Computed values

## trigonal Mg2In2S5 (#156)
HSE06 results
calculated VBM–CBM gap: 1.41 eV

## tetragonal CuInI4 (#82)
r2SCAN+rVV10 results
calculated VBM–CBM gap: 1.57 eV

## smirnite (Bi2O2(TeO3))
HSE06 with spin-orbit coupling results
ΔEg (smallest vertical gap minus band gap, HSE06 with SOC): 0.00 eV
spin–orbit lowering of the HSE06 gap Eg: 0.08 eV

## TaAl2 (Pnma), (012) surface
r2SCAN results
E_vac − EF: 4.30 eV

## orthorhombic Nd3NS3 (#62)
HSE06 results
remark: 4f levels left out
calculated min. direct gap: 2.06 eV
calculated band gap including spin-orbit coupling: 2.05 eV

## LaLuO3 (Pnma), F on O's site
the study of a defect in HSE06 (in r2SCAN+rVV10's lattice) results
HSE06 defect acceptor level above the VBM: 5.34 eV
min(ET − EV, EC − ET) for the deepest defect level in HSE06: 1.07 eV
HSE06 donor transition level of the dopant below the conduction-band minimum: 1.07 eV

## tetragonal NiPtAl2 (#123)
r2SCAN results
magnetic moment per atom: 0.00 Bohr magnetons per atom

## orthorhombic CaPd5Ge2 (#71)
r2SCAN results
mass per unit volume: 8.61 g/cc
energy relative to competing phases: 28 meV atom⁻¹
E_coh: 4.42 eV/atom
DOS(EF): 0.40 per eV per atom

## tetragonal Cu7In8GeS16 (#82)
r2SCANh results
calculated VBM–CBM gap: 0.00 eV

## monoclinic Y2ZrN3 (#12)
r2SCAN results
mean atomic volume: 13.6 Å3/atom

## 2H-WTe2, start: r²SCAN
G0W0@r2SCAN results
lowest direct QP gap from one-shot GW starting from r2SCAN: 1.32 eV
Eg,dir − Eg (G0W0 on r2SCAN): 0.06 eV

## monoclinic Sr2MgTeO6 (#12)
HSE06 results
calculated VBM–CBM gap: 4.58 eV

## Ca2MgO3 (P-3m1), Sr on Ca's site
the study of a defect in DD-RSH-CAM (with r2SCAN's lattice and size correction) results
donor ionisation energy EC − ED calculated with DD-RSH-CAM: 6.30 eV
deepest defect level from the nearest band edge (DD-RSH-CAM): 1.27 eV

## AlSiSe (R-3m)
r2SCAN results
mass per unit volume: 3.07 g/cc
energy relative to competing phases: -25 meV atom⁻¹
E_coh: 4.18 eV/atom

## tetragonal CuZn2GaS4 (#82)
the study of doping limits (r2SCAN, against HSE06's band edges) results
n-type Fermi-level pinning position below the conduction band edge: 0.77 eV
E_pin(p-type) − E_VBM: 0.39 eV

## chalcopyrite ZnSiAs2 (I-42d), (110) surface
r2SCAN results
ionization potential: 5.38 eV

## monoclinic Ag2Ga2Se3S (#5)
HSE06 results
calculated min. direct gap: 1.65 eV
calculated band gap including spin-orbit coupling: 1.61 eV

## orthorhombic KO2 (#71)
r2SCAN results
mass per unit volume: 2.34 g/cc
energy relative to competing phases: -63 meV atom⁻¹
E_coh: 3.12 eV/atom
measured: KO2 (I4/mmm): density = 2.14 g/cm³ (calculated from lattice constants, X-ray)

## tetragonal NiZnAl4 (110) surface (#140), non-spin-polarized
r2SCAN results
E_surf: 1.18 J/m2

## monoclinic Ni3PtSb8 (#10)
r2SCAN results
E_form: -0.27 eV/atom

## tetragonal WNi6Al (112) surface (#123)
r2SCAN results
remark: on (112), S nearest to W, H to Ni
Ea(H2S* dissociation, r2SCAN): 0.21 eV
transition-state energy ETS for dissociative adsorption of H2S (r²SCAN): -0.649 eV

## monoclinic SnIrSe (#14)
r2SCAN+rVV10 results
mass per unit volume: 10.71 g/cc
energy relative to competing phases: 0 meV atom⁻¹
E_coh: 5.06 eV/atom

## tetragonal Hf3Sb (110) surface (#82)
r2SCAN results
remark: on (110), next to Hf
Ea(H2O* dissociation, r2SCAN): 0.09 eV
final-state energy for H2O dissociation onto adjacent sites (r2SCAN): -3.68 eV
transition-state energy ETS for dissociative adsorption of H2O (r²SCAN): -0.873 eV

## ScAuAl (P-62c)
r2SCAN+rVV10, with faces that a learned potential relaxed and DFT didn't results
formation energy of a 5 nm nanoparticle from MLIP-relaxed slabs (no DFT relaxation): -0.565 eV/atom

## ScPd4Au3 (I4/mmm)
r2SCAN results
magnetic moment per atom: 0.00 Bohr magnetons per atom

## orthorhombic GaAl4Sb5 (#44)
a search for surface states (r2SCAN+rVV10) results
remark: may differ on a face or cut of like energy
calculated extent of unoccupied surface states into the band gap: 0.49 eV
calculated extension of filled surface states into the gap from the valence band edge: 0.00 eV
calculated energy range of the band gap covered by surface states: 0.49 eV

## rhombohedral Sn24Ge7WTe32 (#160)
r2SCAN+rVV10 results
shear modulus μ: 20 GPa
E: 52 GPa

## MgPd5S (P4/mmm)
r2SCAN results
mass per unit volume: 9.16 g/cc
energy relative to competing phases: 30 meV atom⁻¹
E_coh: 4.04 eV/atom
DOS(EF): 0.35 per eV per atom

## Pd48BP15 (Cm)
PBEsol results
E_form: -0.53 eV/atom

## Sm16Zn7AlSb32 (I-42m)
r2SCAN+rVV10 results
E_form: -0.86 eV/atom

## Cd2ZnS3 (Imm2), Au on Zn's site
r2SCAN, against HSE06's band edges results
acceptor ionisation energy (EA − EV): 1.20 eV
energy separation between the deepest defect level and the nearest band edge: 1.17 eV

## trigonal WIr11 (#164), non-spin-polarized
r2SCAN results
mass per unit volume: 22.23 g/cc
E_coh: 7.29 eV/atom
DOS(EF): 0.772 per eV per atom